r2SCAN + Landauer transport run on Zn-decorated Σ3(111)/[11̄0] coherent twin GB in fcc-Cu, replacing Cu, 3.01 solute atoms per nm² (remark: this method missed its lab check on pure metals' clean boundaries; the solute hardly binds there; the solute's site lies off the boundary plane; may not be converged) finished: ΔRA relative to the clean boundary = 0.0031 fΩ m², RA = 0.0282 fΩ m², average electron reflection coefficient = 3.05 %, G/A (Landauer) = 1.082 ×10¹⁵ S/m²
LAK + Landauer transport run on Al at the (11-24)[1-100] symmetric tilt grain boundary in hcp Ru, substituting for Ru, 3.1 solute atoms per nm² (remark: the same calculation in r2SCAN missed its lab check on pure metals' clean boundaries; may not be converged) finished: ΔRA relative to the clean boundary = 0.196 fΩ m², RA = 0.944 fΩ m², average electron reflection coefficient = 62.5 %, G/A (Landauer) = 0.6621 ×10¹⁵ S/m²